KVS₂ [R-3m] by r²SCAN → bulk elastic modulus 56 GPa
NaNbSe₂ [P6₃/mmc] by r2SCAN+rVV10 → bulk elastic modulus 71 GPa
pilsenite (Bi₄Te₃) by r2SCAN+D4 → bulk elastic modulus 27 GPa
Li₆ZnO₄ [P4₂/nmc] by r²SCAN → bulk elastic modulus 95 GPa
Ir2SnSb4Te [Pnnm] by r²SCAN → bulk elastic modulus 103 GPa
CsHf₃SnBi₄ [P6/mmm] by r²SCAN → bulk elastic modulus 25 GPa
BaAg₈ [Imm2] by r²SCAN → bulk elastic modulus 67 GPa
Zr₄Mo [I4/m] by r²SCAN → bulk elastic modulus 99 GPa
tungsten trioxide [P6] by r²SCAN → bulk elastic modulus 82 GPa; vs measured: WO3 (P21/c): bulk modulus = 27 GPa
In₂BiSe [I4₁/amd] by r2SCAN+rVV10 → bulk elastic modulus 56 GPa
La₃Y₅Pd₄ [P4/mmm] by r²SCAN → bulk elastic modulus 57 GPa
V₇CrFe₈Sb₈ [F-43m] by r²SCAN → bulk elastic modulus 70 GPa